Calculated properties

C15 ZrCr2 (space group Fd-3m) by HSE03 → calculated band gap 0.00 eV
GeTiO4 (space group Cc) by HSE → calculated band gap 6.04 eV
tetragonal ZrAu₄ (space group #87) by HISS → calculated band gap 0.00 eV
cubic Cu₂P (space group #225) by TPSS → calculated band gap 0.00 eV